Computed values

KNaPb2As2 (P3m1) was studied in hybrid DFT (HSE06), where its calculated minimum vertical gap between the valence and conduction bands equals 0.79 eV, its calculated band gap with SOC equals 0.32 eV and its calculated min. direct gap (incl. SOC) equals 0.39 eV.